First-principles data

| formula | system | theory | TS distance between the C and H atoms that become bonded [Å] | R(Al-C) in the transition-state geometry, bond broken [Å] | R(N-H) in the transition-state geometry, bond broken [Å] | lower bound on the imaginary mode frequency at the first-order saddle point [cm⁻¹] |
|---|---|---|---|---|---|---|
| H-terminated InN(000-1) | reaction Al(CH3)3(g) + H* → Al(CH3)2* + CH4(g) (exchange with a surface group; the molecule's C atom bonds to the surface group's H atom, and the rest of the molecule stays on the surface) at a surface N atom, 0.75 ML H coverage, 1.30 nm² surface cell | r2SCAN+rVV10 | 1.29 | 2.34 | 1.48 | 1116 |